DFT results

Compound; Case; Method; Remark; ¹⁷O C_Q [MHz]
amorphous InGaZnO4 (cooled at 270 K/ps); O atom (bonded to 1 In, 1 Ga and 1 Zn at 1.84 to 2.03 Å), defect-free, quenched sample 8; LAK on r²SCAN geometries; "such values missed their lab check; a learned potential made the glass"; 4.53